Computed values

DFT (PBEsol) run on YbRhIn4 [Pmma] finished: direction-averaged CLTE (PBEsol, full QHA, T = 300 K) = 16.8 ppm/°C, proportion of the expansion from γ > 0 modes offset by γ < 0 modes at 300 K in PBEsol = 0.0 %
DFT (PBEsol) run on Ca3Zn6Ga5 [Immm] finished: direction-averaged CLTE (PBEsol, full QHA, T = 300 K) = 24.1 ppm/°C, proportion of the expansion from γ > 0 modes offset by γ < 0 modes at 300 K in PBEsol = 0.0 %, mismatch in average coefficient of linear thermal expansion (CLTE) at 300 K against a reference of 21 × 10⁻⁶/K (PBEsol) = 0.2 ppm/°C
DFT (PBEsol) run on Zr3B4 [Immm] finished: direction-averaged CLTE (PBEsol, full QHA, T = 300 K) = 5.8 ppm/°C, proportion of the expansion from γ > 0 modes offset by γ < 0 modes at 300 K in PBEsol = 0.0 %
DFT (PBEsol) run on TaPdPt2 [I4/mmm] finished: direction-averaged CLTE (PBEsol, full QHA, T = 300 K) = 8.2 ppm/°C, proportion of the expansion from γ > 0 modes offset by γ < 0 modes at 300 K in PBEsol = 0.0 %, mean linear CTE mismatch vs 8 × 10⁻⁶/K (300–1000 K, PBEsol) = 0.0 ppm/°C
DFT (PBEsol) run on Ca2MgNi3N3 [P42/mmc] finished: direction-averaged CLTE (PBEsol, full QHA, T = 300 K) = 9.1 ppm/°C, fraction of the positive contribution to thermal expansion canceled by modes with negative Grüneisen parameters at 300 K (PBEsol) = 0.0 %
PBEsol, fully quasi-harmonic run on SmTm [Fd-3m] finished: direction-averaged CLTE (PBEsol, full QHA, T = 300 K) = 11.1 ppm/°C
DFT (PBEsol) run on GdIr4B4 [P4_2/n] finished: direction-averaged CLTE (PBEsol, full QHA, T = 300 K) = 5.6 ppm/°C, proportion of the expansion from γ > 0 modes offset by γ < 0 modes at 300 K in PBEsol = 0.0 %
DFT (PBEsol) run on DyRhBi [F-43m] finished: direction-averaged CLTE (PBEsol, full QHA, T = 300 K) = 11.5 ppm/°C, proportion of the expansion from γ > 0 modes offset by γ < 0 modes at 300 K in PBEsol = 0.0 %
DFT (PBEsol) run on BaSi2 [P63/mmc] finished: direction-averaged CLTE (PBEsol, full QHA, T = 300 K) = 12.1 ppm/°C, proportion of the expansion from γ > 0 modes offset by γ < 0 modes at 300 K in PBEsol = 0.0 % [expt.: BaSi2 (Pnma): linear thermal expansion coefficient 8.2 10⁻⁶/K (293 to 923 K)]
DFT (PBEsol) run on skutterudite YOs4P12 finished: direction-averaged CLTE (PBEsol, full QHA, T = 300 K) = 7.5 ppm/°C, proportion of the expansion from γ > 0 modes offset by γ < 0 modes at 300 K in PBEsol = 0.0 %
DFT (PBEsol) run on BaPd2P4 [I4/mmm] finished: direction-averaged CLTE (PBEsol, full QHA, T = 300 K) = 11.3 ppm/°C, proportion of the expansion from γ > 0 modes offset by γ < 0 modes at 300 K in PBEsol = 1 %, mismatch in average coefficient of linear thermal expansion (CLTE) at 300 K against a reference of 21 × 10⁻⁶/K (PBEsol) = 10.4 ppm/°C
DFT (PBEsol) run on KAu2Si2 [I4/mmm] finished: direction-averaged CLTE (PBEsol, full QHA, T = 300 K) = 21.6 ppm/°C, proportion of the expansion from γ > 0 modes offset by γ < 0 modes at 300 K in PBEsol = 0.0 %
PBEsol, fully quasi-harmonic run on Sm2O2(CN2) [P-3m1] finished: direction-averaged CLTE (PBEsol, full QHA, T = 300 K) = 8.2 ppm/°C
DFT (PBEsol) run on NdRuSi3 [I4mm] finished: direction-averaged CLTE (PBEsol, full QHA, T = 300 K) = 9.2 ppm/°C
DFT (PBEsol) run on LuAlB4 [Cmmm] finished: direction-averaged CLTE (PBEsol, full QHA, T = 300 K) = 7.5 ppm/°C, proportion of the expansion from γ > 0 modes offset by γ < 0 modes at 300 K in PBEsol = 0.0 %
PBEsol, fully quasi-harmonic run on Zr3O [R-3c] finished: direction-averaged CLTE (PBEsol, full QHA, T = 300 K) = 6.8 ppm/°C
PBEsol, fully quasi-harmonic run on YAlSi [Cmcm] finished: direction-averaged CLTE (PBEsol, full QHA, T = 300 K) = 11.6 ppm/°C
PBEsol, fully quasi-harmonic run on Th3SiC [Cmcm] finished: direction-averaged CLTE (PBEsol, full QHA, T = 300 K) = 7.5 ppm/°C
DFT (PBEsol) run on Ni3H4 [Pm-3m] finished: direction-averaged CLTE (PBEsol, full QHA, T = 300 K) = 11.2 ppm/°C, proportion of the expansion from γ > 0 modes offset by γ < 0 modes at 300 K in PBEsol = 6 %
PBEsol, fully quasi-harmonic run on Rh2Te3 [R-3c] finished: direction-averaged CLTE (PBEsol, full QHA, T = 300 K) = 7.3 ppm/°C
PBEsol, fully quasi-harmonic run on BaBi3 [Pm-3m] finished: direction-averaged CLTE (PBEsol, full QHA, T = 300 K) = 48.2 ppm/°C
DFT (PBEsol) run on Ce4PdTl12 [Im-3m] finished: direction-averaged CLTE (PBEsol, full QHA, T = 300 K) = 22.3 ppm/°C, proportion of the expansion from γ > 0 modes offset by γ < 0 modes at 300 K in PBEsol = 0.0 %, mismatch in average coefficient of linear thermal expansion (CLTE) at 300 K against a reference of 21 × 10⁻⁶/K (PBEsol) = 1.7 ppm/°C
DFT (PBEsol) run on LuCuAs2 [P4/nmm] finished: direction-averaged CLTE (PBEsol, full QHA, T = 300 K) = 15.3 ppm/°C, proportion of the expansion from γ > 0 modes offset by γ < 0 modes at 300 K in PBEsol = 0.0 %
PBEsol, fully quasi-harmonic run on LaHoZn2 [Fm-3m] finished: direction-averaged CLTE (PBEsol, full QHA, T = 300 K) = 13.1 ppm/°C